| compound | symmetry | case | functional | upper cut-off frequency enclosing 50% of the integrated spectral thermal conductivity κ(ω) [cm⁻¹] | upper cut-off frequency enclosing 90% of the integrated spectral thermal conductivity κ(ω) [cm⁻¹] |
|---|---|---|---|---|---|
| ZnInAlS<sub>4</sub> | I-4 | absolute temperature 300 K | r2SCAN | 40 | 72 |
| FeSbO<sub>4</sub> | Cmmm | absolute temperature 600 K | r²SCAN+U | 109 | 297 |
| BaMg2V2O8 | R-3 | at 300 K | r2SCAN | 69 | 332 |
| ordered Mg<sub>0.5</sub>Zn<sub>0.5</sub>F<sub>2</sub> | Pnc2 | absolute temperature 300 K | r2SCAN | 76 | 215 |
| Co2O3 | Pbca | at 300 K | r²SCAN+U | 128 | 236 |
| Zn2(BO3)(OH) | P21 | at 300 K | r2SCAN | 45 | 93 |
| Zn2NI | Pnma | at 300 K | r2SCAN | 206 | 300 |
| CsNaHfO<sub>3</sub> | Cmcm | absolute temperature 300 K | r2SCAN | 46 | 389 |
| alpha-Dy<sub>2</sub>S<sub>3</sub> | - | absolute temperature 300 K | r2SCAN | 50 | 116 |
| MgMn3O7 | R-3 | at 600 K | r²SCAN+U | 89 | 181 |
| Gd<sub>2</sub>Si<sub>2</sub>O<sub>7</sub> | P2<sub>1</sub>/c | absolute temperature 300 K | r2SCAN | 53 | 150 |
| LaZnAsO | R-3m | at 300 K | r2SCAN | 48 | 103 |
| RbCuCl3 | C2/c | at 300 K | r²SCAN+rVV10 | 29 | 67 |
| A-site-ordered spinel CuInCr<sub>4</sub>Se<sub>8</sub> | - | absolute temperature 600 K | r2SCAN | 43 | 101 |
| 2H-WTe<sub>2</sub> | - | absolute temperature 600 K | r²SCAN+rVV10 | 49 | 86 |
| TlErTe<sub>2</sub> | R-3m | absolute temperature 300 K | r²SCAN+rVV10 | 29 | 104 |
| MgRuO4 | P2/c | at 600 K | r2SCAN | 89 | 271 |
| CsDyCdSe<sub>3</sub> | Cmcm | absolute temperature 300 K | r²SCAN+rVV10 | 37 | 116 |
| RbHf<sub>2</sub>Br<sub>9</sub> | P2/c | absolute temperature 300 K | r²SCAN+rVV10 | 18 | 159 |
| ZnInGaO<sub>4</sub> | R3m | absolute temperature 300 K | r2SCAN | 63 | 171 |
| double perovskite Ba2MnWO6 | Fm-3m | at 300 K | r²SCAN+U | 77 | 318 |
| CaTaAsO<sub>6</sub> | P-31c | absolute temperature 600 K | r2SCAN | 63 | 179 |
| HfB2O5 | P21/c | at 600 K | r2SCAN | 77 | 452 |
| Fe<sub>3</sub>(PO<sub>4</sub>)<sub>2</sub>(OH)<sub>2</sub> | P2<sub>1</sub>/c | absolute temperature 600 K | r²SCAN+U | 74 | 230 |
| α-Y<sub>2</sub>TiO<sub>5</sub> | - | absolute temperature 600 K | r2SCAN | 65 | 206 |
| NaAlSi<sub>2</sub>O<sub>6</sub> jadeite | - | absolute temperature 600 K | r2SCAN | 100 | 456 |
| MoO3 | Pc | at 300 K | r2SCAN | 84 | 262 |
| Mg<sub>2</sub>InTaO<sub>6</sub> | R3 | absolute temperature 300 K | r2SCAN | 65 | 125 |
| CdSiN<sub>2</sub> | Pna2<sub>1</sub> | absolute temperature 600 K | r2SCAN | 60 | 280 |
| SrCaGaGeN | P2<sub>1</sub>/m | absolute temperature 300 K | r2SCAN | 55 | 110 |
| VSbO4 | I41md | at 300 K | r2SCAN | 89 | 210 |
| GaAl<sub>2</sub>N<sub>3</sub> | Cm | absolute temperature 300 K | r2SCAN | 99 | 278 |